Calculated properties

Ge2HfSb2Sc (Imma, orthorhombic) by LDA => density of states within about 0.4 eV of the Fermi level 0.465 states/eV per atom
WFeCo2 (P4/mmm), Zn substituting for Fe, 1 in 8 by HSEsol => density of states within about 0.4 eV of the Fermi level 0.281 states/eV per atom
PtSi2Zr (P2_1/m, monoclinic), neutral Pt vacancy, cell size N_atoms = 32 by GGA-PBEsol => density of states within about 0.4 eV of the Fermi level 0.303 states/eV per atom
La6YS8 (I4/mmm), neutral Y-on-La antisite, 30-atom cell by GGA-PBEsol => density of states within about 0.4 eV of the Fermi level 0.457 states/eV per atom
AgPd7 (Fm-3m, cubic) by MS1 => density of states within about 0.4 eV of the Fermi level 1.327 states/eV per atom
indium antimonide-IV (Cmcm, orthorhombic), Ni dopant on an In site (site 1 of 2), on 1 of 12 sublattice sites by r²SCAN (remark: doubtful: the cells may differ in a second way, such as a distortion that only some of them made, so their differences needn't come from the stated change) => density of states within about 0.4 eV of the Fermi level 0.379 states/eV per atom
AlCo6Fe5 (Immm, orthorhombic) by r²SCAN => density of states within about 0.4 eV of the Fermi level 0.273 states/eV per atom, spin polarisation near the Fermi level 6.10 %, largest spin moment on one atom 3.104 μB
AlInZr2 (P4/mmm, tetragonal) by r2SCAN-L (remark: doubtful: the average over energy may be far from the value at the Fermi level itself, and can even change the other way) => density of states within about 0.4 eV of the Fermi level 0.661 states/eV per atom